MgO in Pm-3m was studied in HSE06, where its computed smallest valence-to-conduction band separation at the same k-point equals 5.29 eV. Experiment gives MgO (rock-salt, Fm-3m) a band gap of 7.8 eV (approximate).
A dilute B solute in Ti2Mo2C3 in C2/m was studied in r²SCAN, where its enthalpy of solution of B substituting for C equals -0.25 eV, its C-site substitutional solution enthalpy of B at solute saturation equals 0.87 eV and its volume change per B atom substituting for C equals 1.7 Å3.
Within r²SCAN, Sr2IrAl in R3m is found to have an elastic shear modulus of 10 GPa and a Young's modulus of 26 GPa.
Hf$_{2}$Bi in I4/mmm, No. 139 was studied in r2SCAN+rVV10, where its average volume per atom equals 23.0 A^3/atom.